{"formula": "monoclinic hafnia", "case": "Zr–Nb complex (Zr_Hf–Nb_Hf), charge 0, spin 1/2, about C1 symmetry, nucleus: Hf with 7 O at 2.04 to 2.24 Å, 3.41 Å from the atom with the most spin", "xc": "r2SCAN on HSE06 geometries", "net spin on the atom (in its Voronoi cell) [electrons]": 0.008}
{"formula": "4H-silicon carbide", "case": "C self-interstitial neighboring a vanadium atom occupying a Si lattice site, 4H polytype, charge +2, spin 1/2, on the quasi-cubic site of Si, about Cs symmetry, nucleus: C with 1 C at 1.44 Å and 3 Si at 1.90 to 1.99 Å, 2.92 Å from the atom with the most spin", "xc": "r2SCAN on HSE06 geometries", "net spin on the atom (in its Voronoi cell) [electrons]": 0.033}